According to G0W0@r2SCAN (with r2SCAN's spin-orbit coupling added), Al5As3S3 in Pmm2, #25 has a calculated min. direct gap (G0W0, incl. SOC) of 2.80 eV and a calculated difference between the direct and fundamental band gaps (G0W0+SOC) of 0.00 eV. At the DFT (r2SCAN) level, TaMn2Pd9 in P4/mmm, #123 shows a formation energy of -0.43 eV/atom. According to r2SCAN+rVV10, Rb2Te2 in Pbam, #55 has a calculated density of 4.55 g/cc, an energy above the convex hull of competing phases of -24 meV per atom and an atomization energy per atom of 2.68 eV/atom. According to DFT (r2SCAN), LaAl in Cmcm has a spectral width of the hyperbolic region of 0.00 eV, a C* (CIE L*C*h) of 1, a color coordinate L* of 83, an a* value of 0.00, a color coordinate b* of -1 and a minimum plasma frequency over polarization directions of 2.04 eV. According to linear response in r2SCAN, orthorhombic molybdenum nickel boride has a total EPC strength of 0.246. According to GLLB-SC, Ba5B4O10F2 in C2/c, #15 has a calculated offset of the lowest direct bandgap above the fundamental bandgap with the GLLB-SC functional of 0.02 eV. According to r2SCAN+DMFT at 600 K with no U on the anions, paramagnetic, at long wavelengths, Ga4V2O9 in P-3c1, #165 has a n(ω→0) from DMFT of 2.26. At the Boltzmann equation in r2SCAN+U, with Ta's mass set to 92.9 level, 8H hexagonal perovskite Ba2CrTaO6 (temperature: 300, mass of: Ta, mass: 92.9) (remark: without scattering by spins) shows a r2SCAN+U Boltzmann-transport lattice thermal conductivity κ_lat at room temperature, averaged over x, y and z, with the mass of one element artificially changed of 5.80 W/mK, a κL along the highest-κL direction with one element's mass modified (BTE, r²SCAN+U, 300 K) of 5.92 W/mK, a smallest principal value of the lattice thermal conductivity tensor at room temperature from the Boltzmann transport equation with r²SCAN+U and a modified mass for one element of 5.56 W/mK, a max/min anisotropy of κ_lat at room temperature from the r2SCAN+U phonon BTE with mass substitution on one element of 1.06, a r2SCAN+U BTE mean phonon thermal conductivity κph at room temperature with no isotope disorder and the mass of one element substituted of 5.86 W/mK and an a-axis lattice thermal conductivity at room temperature (BTE, r2SCAN+U, atomic mass of one element modified) of 5.92 W/mK.